Simulation summary

r2SCAN meta-GGA predicts that ZrO₂:(Al,F) in the polar Pca2₁ phase, 6.25% cation-site Al and 3.12% anion-site F (fully relaxed, one Zr₃₀Al₂O₆₂F₂ special quasirandom structure (SQS), single-domain, x_1 along the long axis and x_3 along P, with P referenced to fluorite) (remark: not checked against measurements) has a piezoelectric constant d33 of -1.9 pm/V, a piezoelectric constant d31 of -6.4 pm/V, a piezoelectric constant d32 of -2.5 pm/V, a piezoelectric constant d15 of -9.0 pm/V, a piezoelectric constant d24 of 10.4 pm/V and a piezoelectric constant d33,f of a clamped film (along c) of -4.16 pm/V. DFT-LDA gives B4-type AlN with 25% of its cation sites occupied by In, columnar dopant ordering along the c axis (unstrained single-domain Al₃₆In₁₂N₄₈ supercell) (remark: the same calculation in r2SCAN+rVV10 missed its lab check) a piezoelectric constant d33 of 5.9 pm/V, a piezoelectric constant d31 of -2.7 pm/V, a piezoelectric constant d15 of -4.3 pm/V and a piezoelectric constant d33,f of a clamped film (along c) of 4.22 pm/V.